Crystal & Space group & System & experiment & Functional & Result \\
\hline
Cs$_{2}$VSe$_{3}$ & Cmcm, No. 63 & - & - & r2SCAN+rVV10 & ρ$_{calc}$ 4.56 g/cm3; formation energy with respect to competing phases 23 meV atom⁻¹; cohesive energy of the solid 3.70 eV atom⁻¹ \\
Cu$_{2}$SnTe$_{3}$ & Imm2, No. 44 & - & Cu2SnTe3 (cubic, F-43m): density 6.29 g/cm³ (calculated from X-ray cell) & DFT (r2SCAN) & ρ$_{calc}$ 6.06 g/cm3; formation energy with respect to competing phases 14 meV atom⁻¹; cohesive energy of the solid 3.15 eV atom⁻¹; total density of states (TDOS) at E$_{F}$ 0.07 per eV per atom \\
Ge$_{5}$Te$_{7}$ & C2/m, No. 12 & - & - & r2SCAN+rVV10 & ρ$_{calc}$ 6.07 g/cm3; formation energy with respect to competing phases 94 meV atom⁻¹; cohesive energy of the solid 3.12 eV atom⁻¹; total density of states (TDOS) at E$_{F}$ 0.35 per eV per atom \\
SrCa(CO$_{3}$)$_{2}$ & P2$_{1}$/m, No. 11 & - & - & DFT (r2SCAN) & ρ$_{calc}$ 3.42 g/cm3; formation energy with respect to competing phases 4 meV atom⁻¹; cohesive energy of the solid 6.06 eV atom⁻¹ \\
InSiSe$_{3}$ & R$\bar{3}$, No. 148 & - & - & rev-vdW-DF2 & ρ$_{calc}$ 5.02 g/cm3; formation energy with respect to competing phases -48 meV atom⁻¹ \\
Cs$_{3}$AgSe$_{2}$ & R$\bar{3}$c, No. 167 & - & - & r2SCAN+rVV10 & ρ$_{calc}$ 4.22 g/cm3; formation energy with respect to competing phases -9 meV atom⁻¹; cohesive energy of the solid 2.89 eV atom⁻¹ \\
Hf$_{3}$Pd$_{2}$In$_{3}$ & P$\bar{6}$2m, No. 189 & - & - & DFT (r2SCAN) & ρ$_{calc}$ 11.33 g/cm3; formation energy with respect to competing phases 15 meV atom⁻¹; cohesive energy of the solid 4.82 eV atom⁻¹; total density of states (TDOS) at E$_{F}$ 0.58 per eV per atom \\
La$_{3}$BiO$_{6}$ & I2$_{1}$3, No. 199 & - & - & DFT (r2SCAN) & ρ$_{calc}$ 6.59 g/cm3; formation energy with respect to competing phases 48 meV atom⁻¹; cohesive energy of the solid 6.17 eV atom⁻¹ \\
Hf$_{5}$N$_{4}$ & C2/m, No. 12 & ISPIN = 1 & - & DFT (r2SCAN) & ρ$_{calc}$ 13.62 g/cm3; cohesive energy of the solid 7.36 eV atom⁻¹; total density of states (TDOS) at E$_{F}$ 0.364 per eV per atom \\
NbCo$_{6}$Al$_{5}$ & Cmmm, No. 65 & - & - & DFT (r2SCAN) & ρ$_{calc}$ 6.69 g/cm3; formation energy with respect to competing phases 39 meV atom⁻¹; cohesive energy of the solid 4.87 eV atom⁻¹; total density of states (TDOS) at E$_{F}$ 0.34 per eV per atom \\
Ge$_{5}$As$_{2}$Te$_{8}$ & C2, No. 5 & - & Ge5As2Te8 (trigonal, P-3m1): density 6.3 g/cm³ (X-ray density) & r2SCAN+rVV10 & ρ$_{calc}$ 6.22 g/cm3; formation energy with respect to competing phases 26 meV atom⁻¹; cohesive energy of the solid 3.10 eV atom⁻¹ \\
LaRh$_{2}$Sn$_{4}$ & Pnma, No. 62 & - & - & DFT (r2SCAN) & ρ$_{calc}$ 8.93 g/cm3; formation energy with respect to competing phases -10 meV atom⁻¹; cohesive energy of the solid 4.66 eV atom⁻¹; total density of states (TDOS) at E$_{F}$ 0.31 per eV per atom \\
TaSi & Immm, No. 71 & - & - & DFT (r2SCAN) & ρ$_{calc}$ 10.60 g/cm3; formation energy with respect to competing phases 91 meV atom⁻¹; cohesive energy of the solid 6.80 eV atom⁻¹; total density of states (TDOS) at E$_{F}$ 0.14 per eV per atom \\
V$_{5}$Ga$_{2}$C$_{3}$ & R$\bar{3}$m, No. 166 & - & - & DFT (LDA) & ρ$_{calc}$ 6.66 g/cm3; formation energy with respect to competing phases 0 meV atom⁻¹; total density of states (TDOS) at E$_{F}$ 0.49 per eV per atom \\
Ga$_{4}$V$_{2}$O$_{9}$ & C2/m, No. 12 & - & - & r2SCAN+U & ρ$_{calc}$ 5.40 g/cm3; formation energy with respect to competing phases 5 meV atom⁻¹ \\
Ac$_{2}$S$_{3}$ & Pnma, No. 62 & - & Ac2S3 (bcc, I-43d): density 6.75 g/cm³ & DFT (r2SCAN) & ρ$_{calc}$ 6.54 g/cm3; formation energy with respect to competing phases -76 meV atom⁻¹; cohesive energy of the solid 5.72 eV atom⁻¹ \\
Li2ZrN2 & P-3m1 & - & - & DFT (r2SCAN) & ρ$_{calc}$ 4.38 g/cm3; cohesive energy of the solid 5.00 eV atom⁻¹ \\
TiGa$_{4}$C$_{4}$ & P$\bar{3}$m1, No. 164 & - & - & DFT (r2SCAN) & ρ$_{calc}$ 5.86 g/cm3; formation energy with respect to competing phases 419 meV atom⁻¹; cohesive energy of the solid 4.96 eV atom⁻¹; total density of states (TDOS) at E$_{F}$ 0.14 per eV per atom \\
HgCd$_{2}$Te$_{3}$ & Cc, No. 9 & - & - & DFT (r2SCAN) & ρ$_{calc}$ 6.33 g/cm3; formation energy with respect to competing phases 4 meV atom⁻¹; cohesive energy of the solid 2.01 eV atom⁻¹ \\
OsSb2 & Pnnm & - & density 11.31 g/cm³ (loellingite) & r2SCAN+rVV10 & ρ$_{calc}$ 11.16 g/cm3; formation energy with respect to competing phases -62 meV atom⁻¹; cohesive energy of the solid 4.73 eV atom⁻¹ \\
Ba$_{3}$Sr$_{4}$O$_{7}$ & Immm, No. 71 & - & - & DFT (r2SCAN) & ρ$_{calc}$ 5.46 g/cm3; formation energy with respect to competing phases 36 meV atom⁻¹; cohesive energy of the solid 5.22 eV atom⁻¹ \\
SiTe & Fmmm, No. 69 & - & - & r2SCAN+D4 & ρ$_{calc}$ 3.90 g/cm3; total density of states (TDOS) at E$_{F}$ 0.104 per eV per atom \\
RbNb$_{3}$O$_{8}$ & P2$_{1}$/m, No. 11 & - & - & DFT (r2SCAN) & ρ$_{calc}$ 4.31 g/cm3; formation energy with respect to competing phases 63 meV atom⁻¹; cohesive energy of the solid 6.35 eV atom⁻¹ \\
BiInO2 & Imma & - & - & r2SCAN+rVV10 & ρ$_{calc}$ 8.03 g/cm3; formation energy with respect to competing phases 327 meV atom⁻¹; cohesive energy of the solid 3.87 eV atom⁻¹; total density of states (TDOS) at E$_{F}$ 0.11 per eV per atom \\